First-principles data

LaPd3S4 in Pm-3n, no. 223, neutral B interstitial, 32-atom supercell, elemental reference states by PBEsol => defect formation energy 1.97 eV
Al, neutral N interstitial, 27-atom supercell, elemental reference states by MACE-MPA-0 (machine-learned potential) => defect formation energy -1.11 eV
Ag2Al5 in I4/mmm, no. 139, neutral N interstitial, silver-rich, 35 atoms/cell by SevenNet-l3i5 (machine-learned potential) => defect formation energy -0.78 eV
Ni3CuAl2 in Cmmm, no. 65, neutral Ni vacancy (next to 4 Al, 4 Cu and 4 Ni), 36-atom supercell, elemental reference states by r²SCAN+rVV10 (remark: doubtful: it includes the strain energy of another functional's geometry) => defect formation energy 1.53 eV
BaGa4O7 in C2/c, neutral O vacancy (site 4 of 4), 24-atom cell, from the pure elements by PBEsol => defect formation energy 4.53 eV
SrCaPt8B2 in P-31m, no. 162, neutral antisite Pt on the B sublattice, 36-atom supercell, elemental reference states by PET-OMAD-S (machine-learned potential) => defect formation energy 3.47 eV
MgTiIrRh in F-43m, no. 216, neutral antisite Ir on the Mg sublattice, 32-atom supercell, elemental reference states by HSE06 (remark: doubtful: it includes the strain energy of another functional's geometry) => defect formation energy 2.98 eV
Ba2TiMoO6 in I4/mmm, no. 139, neutral Ba vacancy, 30-atom supercell, elemental reference states by PBEsol => defect formation energy 4.45 eV
CsRbMg2Bi2 in P4mm, no. 99, neutral Bi vacancy (site 2 of 2), 48-atom supercell, elemental reference states by PBEsol => defect formation energy 2.82 eV
SrPdAuGa2 in Cmme, no. 67, neutral antisite Au on the Ga sublattice (4-fold site), 30-atom supercell, elemental reference states by MACE-MPA-0 (machine-learned potential) => defect formation energy 0.17 eV
HfTiMoPd in P4mm, no. 99, neutral antisite Hf on the Pd sublattice, 32-atom supercell, elemental reference states by r2SCAN => defect formation energy 2.24 eV
AgSbTe2 in P-3m1, neutral Te vacancy (next to 3 Ag and 3 Sb), 36-atom cell, from the pure elements by HSE06 (remark: doubtful: it includes the strain energy of another functional's geometry) => defect formation energy -0.63 eV
Si7Ge2Sn5 in Cm, no. 8, neutral Si vacancy (site 1 of 7), 42-atom supercell, elemental reference states by r2SCAN (remark: doubtful) => defect formation energy 1.58 eV
Ca2Ag5Zn2 in P4/mmm, no. 123, neutral antisite Zn on the Ca sublattice (12-fold site), 36-atom supercell, elemental reference states by r2SCAN => defect formation energy 0.66 eV
Ag4Br3I in I-42m, no. 121, neutral Br vacancy (site 2 of 2), 32-atom supercell, elemental reference states by r2SCAN => defect formation energy 2.71 eV
Ti2V2GeSi in P4mm, no. 99, neutral Ti vacancy (next to 1 Ge and 4 Si), 24-atom supercell, elemental reference states by HSE06 (remark: doubtful: it includes the strain energy of another functional's geometry) => defect formation energy 4.40 eV
Sr2NiCuP2 in P-6m2, neutral P vacancy (next to 3 Cu), 24-atom cell, from the pure elements by PET-OMat-S (machine-learned potential) => defect formation energy 3.20 eV
Tl3BO3 in P6_3/m, no. 176, neutral Tl vacancy, 28-atom supercell, elemental reference states by HSE06 (remark: doubtful: it includes the strain energy of another functional's geometry) => defect formation energy 1.64 eV
Ca2InBi5 in I4/mmm, no. 139, neutral antisite Ca on the In sublattice, 32-atom supercell, elemental reference states by LDA (remark: doubtful: it includes the strain energy of another functional's geometry) => defect formation energy -1.40 eV
Mo4SSe3Te4 in P1, neutral Mo vacancy (next to 2 S, 2 Se and 2 Te), 24-atom cell, from the pure elements by rVV10 (remark: doubtful: it relaxed to a cell whose proportions differ from the given one's by over 8%) => defect formation energy 3.58 eV
Pd2O3 in Cmmm, no. 65, neutral Pd vacancy (site 2 of 3), palladium-rich, 30 atoms/cell by optB88-vdW (remark: doubtful: it includes the strain energy of another functional's geometry) => defect formation energy 3.23 eV
Ca2PtAl3 in P6_3/mmc, no. 194, neutral B interstitial, 36-atom supercell, elemental reference states by r2SCAN => defect formation energy 1.61 eV
BaPbOsO6 in P312, no. 149, neutral O self-interstitial, 27-atom supercell, elemental reference states by MACE-MPA-0 (machine-learned potential) => defect formation energy 0.19 eV
spinel NiCo2S4, neutral Ni vacancy, 28-atom supercell, elemental reference states by LDA (remark: doubtful: it includes the strain energy of another functional's geometry) => defect formation energy 1.87 eV
FeAl2 in Fd-3m, no. 227, neutral Fe vacancy, aluminum-rich, 24 atoms/cell by MACE-MPA-0 (machine-learned potential) => defect formation energy 0.06 eV
FeSeS in P21/c, neutral Se-on-S antisite, 24-atom cell, from the pure elements by SCAN (remark: doubtful: it includes the strain energy of another functional's geometry) => defect formation energy 0.47 eV
CdZn2S3 in Imm2, no. 44, neutral Zn vacancy, 30-atom supercell, elemental reference states by vdW-DF-cx (remark: doubtful: it includes the strain energy of another functional's geometry) => defect formation energy 4.10 eV
La4InGe in P2_1/m, no. 11, neutral La vacancy (next to 2 Ge and 1 In), 24-atom supercell, elemental reference states by r2SCAN => defect formation energy 0.68 eV
TiMo3Te8 in Pmm2, no. 25, neutral F interstitial, 24-atom supercell, elemental reference states by rVV10 => defect formation energy -2.17 eV
Pd15CuIn4 in P4/mmm, no. 123, neutral Pd vacancy (site 6 of 6), 40-atom supercell, elemental reference states by r2SCAN => defect formation energy 1.07 eV
Zr3AlS in Cmcm, no. 63, neutral S self-interstitial, 30-atom supercell, elemental reference states by r2SCAN => defect formation energy -0.88 eV
Hf2Ti2Al3 in Cmmm, no. 65, neutral Hf vacancy, 28-atom supercell, elemental reference states by HSE06 (remark: doubtful: it includes the strain energy of another functional's geometry) => defect formation energy 4.09 eV